Task: estimate the r²SCAN+U result for Nd2Co(SO4)2(TeO3)2 in P-1.
Answer: mean Bader basin volume V_Bader of Nd 16.2 Å³, mean Bader basin volume V_Bader of Co 8.9 Å³, mean Bader basin volume V_Bader of Te 20.0 Å³, mean Bader basin volume V_Bader of S 3.5 Å³ and mean Bader basin volume V_Bader of O 15.4 Å³

Task: estimate the r²SCAN result for CsPaV2O7 in P4/mmm.
Answer: formation energy per atom -2.92 eV per atom